Computed values

* hydroxyl-covered monoclinic ZrO$_2$($\bar{1}$11) with a bridging OH density of 4.5 × 10¹⁴ cm⁻², C atom (bonded to H and 2 C; one of 4 alike) of intact adsorbed benzotriazole, surface concentration Γ = 0.75 nm⁻²: PBEsol ΔSCF on r2SCAN+rVV10 geometries (remark: not checked against measurements; at best metastable, as a reacted form is lower; a bond of the surface opens) core-level C 1s binding-energy shift (relative to C bonded to H and 2 C in gaseous benzotriazole, a mean over 4 such atoms) -0.64 eV
* HfF4(-111), reaction Hf(Me2amd)* + 3 F* → Hf vacancy + HfF3(Me2amd)(g) (Me2amd = N,N'-dimethylacetamidinate) at a top Hf atom (originally bonded to 6 F), 1.78 nm² cell: HSE06-D3(BJ)//r2SCAN+rVV10 (remark: not checked against measurements) energy required for desorption of the etch product 3.57 eV
* HfO2 (Pca21), W on Hf's site, charge 0, spin 1, about C1 symmetry, nucleus: Hf with 7 O at 2.03 to 2.25 Å, 3.48 Å from the atom with the most spin: DD-PBE0 on HSE06 geometries (remark: the electron may be partly the host's own) spin density integrated over the atom's Voronoi cell 0.004 electrons
* iridium (Fm$\bar{3}$m), freestanding 5.12 nm thick membrane with (111) surface orientation, made, conduction along [1$\bar{2}$1] at 300 K, 23 atomic planes thick: PBEsol on rescaled r2SCAN geometries (remark: not checked against measurements) conductance per unit width in the ballistic limit 111 G₀/nm, Sharvin conductance per unit area 1.69 ×10¹⁵ S/m², ballistic conductance per unit area normalised by its bulk value 0.835, conductivity ratio σ/σ$_{bulk}$ assuming equal, constant relaxation times 0.744
* organosilicate glass (SiCOH) with CH3/Si = 1/3 (Si$_{30}$C$_{10}$O$_{55}$H$_{30}$ model), one NH3 molecule, at the bottleneck of one simulation cell, centered 1.11 Å from the nearest atom of the unperturbed glass, shortest guest–host contact H···H 2.08 Å: transition-state theory on r2SCAN+rVV10 (remark: not checked against measurements; the glass is a bond-switching model; a lower path may be missing; the top is approximate, as no saddle converged; uncertain by an order of magnitude or more; a real film may be far more permeable) log₁₀ gas permeability in mol·m/(m²·s·Pa), that cell, dilute limit, 200 °C -17.9, log₁₀ gas permeability in mol·m/(m²·s·Pa), that cell, dilute limit, 400 °C -16.9
* 4H-SiC (P63mc), C on Si's site next to Mg on Si's site, 4H polytype, charge -1, spin 1/2, on the quasi-cubic site of Si and the quasi-cubic site of Si, about C1 symmetry, nucleus: C with 3 Si at 1.82 to 1.83 Å and 1 Mg at 2.08 Å, 3.42 Å from the atom with the most spin: HSE06 spin density integrated over the atom's Voronoi cell 0.026 electrons, site-projected net spin of s character (PAW sphere) 0.001 electrons, p-projected spin magnetization within the atom's PAW sphere 0.015 electrons
* wet-chemical oxidation of silicon by an aqueous HCl/H$_2$O$_2$ mixture as modeled at the Si-Si bond of the SiH$_2$F-SiH$_3$ cluster, concerted oxidation pathway, 3 extra explicit waters, 1 mol L⁻¹ pre-associated etchant: ωB97M-V/C-PCM//B3LYP-D4 (remark: this method missed its lab check) Gibbs free energy of activation ΔG‡ at 25 °C for the greatest climb from the reactants or any previously reached minimum 102.1 kJ mol⁻¹, log₁₀(k$_{TST}$/s⁻¹) per bond (25 °C, [preassociated etchant] = 1 M) -5.1
* SiGe:Cd (F-43m, N_Cd = 3.7×10²⁰ cm⁻³, 1.56% of Si sites), ordered alloy, periodic dopants in charge state q = 0, undoped lattice parameters from r2SCAN, w/o SOC: LAK on r2SCAN geometries (remark: not checked against measurements; its carriers are neither clearly free nor bound) E$_c$(L) − E$_{CBM}$ in the undoped host 0.451 eV, change with doping in the height of the L valley above the conduction band edge -0.007 eV
* the reaction Ti(CH3CH(CH3)O)4(g) + 2 SiH3CH3(g) → TiSi2(s) + 4 CH3C(CH3)O(g) + 4 H2(g) + 2 CH4(g): ωB97M-V with measured sublimation enthalpies and rev-vdW-DF2's formation energy of the solid (remark: this method missed its lab check) ΔH$_{rxn}$(298 K) 3.66 eV
* clean Si(100) p(2×2) with buckled dimers, reaction Zr(NEtMe)4 → Zr(NEtMe)3* + NEtMe* (dissociative adsorption), lateral cell size 1.18 nm²: rev-vdW-DF2//r2SCAN+rVV10 (remark: not checked against measurements) reactant adsorption energy (negative if bound) -3.94 eV, energy of reaction from isolated reactants to product -2.85 eV, reaction energy from the separated reactants to the product, at the best site found -4.82 eV
* one extra H2O molecule (intact or dissociated into two OH groups) in amorphous In-Ga-Zn-O (In:Ga:Zn = 1:1:4), averaged over sites lining the voids: HSE06 (relaxed in HSE06) (remark: a learned potential made the glass; not checked against measurements, and a related check on crystals missed) energy difference ΔE (two hydroxyls minus intact molecule) -0.58 eV
* CuInP2S6-type monolayer of AgBiP2Se6 in its polar form, the polar form is taken with its dipole pointing up, in an applied vertical field D/ε0, positive upward, atoms held fixed, steps are vacuum above minus below, without the applied field's own drop: PBEsol (remark: not checked against measurements) electrostatic potential step at D/ε$_0$ = 2 V/nm 1312.7 mV
* H-transfer step from adsorbed CH$_3$NH$_2$ to the Pt(111) surface, CH$_3$NH$_2$* → CH$_3$NH* + H*: harmonic transition-state theory on rev-vdW-DF2 (remark: this method missed its lab check on barriers) base-10 logarithm of the forward reaction rate constant in s⁻¹ at 200 °C 1.2, base-10 logarithm of the forward reaction rate constant in s⁻¹ at 300 °C 3.3, base-10 logarithm of the forward reaction rate constant in s⁻¹ at 400 °C 4.8, log10 of the site-normalized backward rate constant in s⁻¹ at unit coverages, 300 °C 7.2, log10 γ at 300 °C, γ = reaction probability per gas-surface collision -1.6
* (101)-oriented α-cristobalite SiO$_2$ with a single-silanol surface concentration of 4.9 × 10¹⁴ cm⁻², surface O atom (bonded to Si, and to V of the adsorbate; 0.4 Å below the adsorbate-free surface's top heavy atom) beside the adsorbed product of the step O-VCl3* + H2O + H2O → O-VCl2(OH)* + HCl + H2O (earlier: VCl4 binds at O-H and loses Cl as HCl), surface concentration Γ = 0.61 nm⁻²: r2SCAN on r2SCAN+rVV10 geometries (remark: the product may have lower forms) ground-state Bader charge of O -1.28 e, final-state partial charge on O from Bader analysis, including the charge of the core hole -0.79 e
* wurtzite (B4) ZnO with a bare (10$\bar{1}$0) surface, surface O atom (bonded to H and 3 Zn; donating an H bond to S; 0.1 Å below the adsorbate-free surface's top heavy atom) beside reacted EtSH (split into C2H5S (on Zn) and H (on O)), surface concentration Γ = 0.75 nm⁻²: HSE06 ΔSCF on r2SCAN+rVV10 geometries (remark: its lab check passed, but had no case like this; other products may be lower) O 1s core ionization energy (relative to the vacuum level of the surface with no adsorbate, calibrated using one experimental peak) 536.87 eV, O 1s CLS relative to the substrate component 1.49 eV
* alpha-aluminum oxide (R$\bar{3}$c), (Ca$_{\mathrm{Al}}$ + Mg$_{\mathrm{Al}}$) complex, energetically preferred configuration in each charge state: r2SCAN (remark: the supercell may bias an open shell's anisotropy; not checked against measurements) linear strain dependence of the formation energy under in-plane biaxial tension on (001), defect charge -1, Fermi level pinned at the valence band edge -554 meV/%, rate of change of the formation energy with uniaxial-stress tensile strain along [100], q = -1, Fermi energy at the valence band edge, lowest value over orientations -236 meV/%, strain coefficient of the formation energy (tension positive) for uniaxial loading along [100] with free lateral relaxation, most positive over orientations, charge -1, Fermi level at E$_V$ -169 meV/%